| formula | system | theory | remark | result |
|---|---|---|---|---|
| α-cristobalite SiO2(101) with 4.9 Si-H per nm² | etch step (*O)3SiH + HF(g) → (*O)3SiF + H2(g) (HF replacing H), 1.63 nm² cell | r2SCAN+rVV10 | this method missed its lab check on barriers | reaction barrier measured from the adsorbed initial state 1.48 eV; E_TS (relative to separated reactants) 1.13 eV; transition-state energy relative to the adsorbed products 2.70 eV |
| otherwise H-covered Si(110) | reaction GeH3* + H* → GeH2* + H2(g) (elimination from an adsorbed fragment; the group's H leaves with the other site's H) at two bonded surface atoms (Ge-GeH3 and Ge-H), 1.25 nm² cell | RPBE//r2SCAN+rVV10 | not checked against measurements; may be too high, as the path was followed without spin | energy barrier 1.75 eV |
| Si(100)-(2×1) surface with every surface dimer terminated by one Cl per atom | etch step (*Si)2(*SiCl)Si• + C2F6(g) → (*Si)2(*SiCl)SiF + CF3(CF2)(g) (the dangling bond taking F from C2F6), 1.18 nm² cell | HSE06-D3(BJ)//r2SCAN+rVV10 with a ωB97M-V cluster correction | r2SCAN+rVV10 missed its lab check on barriers; semilocal DFT tends to lower or remove radicals' barriers | reaction barrier with respect to the adsorbed reactant 1.38 eV; E_TS relative to the separated reactants 1.20 eV; E_TS − E_products(ads) 1.77 eV; highest overall barrier between any state and a later state, with the desorption step counted 1.38 eV |
| β-Si3N4(0001) with 6.0 NH2 and 6.0 NH per nm² | etch step (*N)2SiF2 + HCOOH(g) → (*N)SiF2(OCHO) + *NH (HCOOH breaking the Si-N back bond; once the site has reacted with 1 HF; the site also has a dative bond to *NH2), 1.50 nm² cell | HSE06-D3(BJ)//r2SCAN+rVV10 | r2SCAN+rVV10 missed its lab check on barriers | reaction barrier measured from the adsorbed initial state 3.33 eV; E_TS (relative to separated reactants) 2.53 eV |